[r2SCAN+SOC] BaCa4Te2Se3 in Cm (remark: doubtful: it includes the strain energy of another functional's geometry): energy of formation = -2.1 eV/atom
[HSE06] VTiC (100) in I-4m2, 4.1 Å thick: computed smallest direct gap = 0.264 eV
[HSE06] FeSi2 in P4/mmm, As substituting for Si, 1 in 16: spin polarisation near the Fermi level = -12.41 %, largest spin moment on one atom = 1.333 μB
[optB86b-vdW] D019 MoCo3 in P63/mmc, W substituting for Mo, 1 in 6: density of states within about 0.4 eV of the Fermi level = 0.949 states/eV per atom, spin polarisation near the Fermi level = -2.80 %, net spin moment of the cell = 5.401 μB, largest spin moment on one atom = 0.370 μB
[SOGGA] Ga5In2Sb7 in I-4m2, Zn_Ga (site 1 of 3), sublattice concentration 1/10: substitution energy = 0.4 eV
[LDA] AlIr2ZrCa (100) in I-4m2, 6.3 Å thick (remark: doubtful: it includes the strain energy of another functional's geometry): surface energy = 1.8 J/m2
[LDA] YB6 in Pm-3m, Ru_Y, sublattice concentration 1/8: density of states within about 0.4 eV of the Fermi level = 0.123 states/eV per atom
[PBEsol+D3(BJ)] CdZn2S3 in Cc, (010) surface, 17.6 Å film: ionization energy = 6.0 eV